Calculated properties

tetragonal Sc$_4$ZrAu (P4/mmm) was studied in hybrid DFT (HSE06), where its computed bandgap equals 0.0 eV. Within DFT (r2SCAN), monoclinic Nb$_2$TaV$_2$Al (C2/m) is found to have a computed bandgap of 0.0 eV. Ti2Br5Cl (Amm2) (on the lattice of Zr2Br5Cl) was studied in optB86b-vdW, where its computed bandgap equals 0.0 eV. monoclinic MgAg$_2$SiTeSe$_3$ (Cm) (Cm ordered phase, 67% dissimilar pairs) was studied in vdW-DF-C09, where its computed bandgap equals 0.6 eV.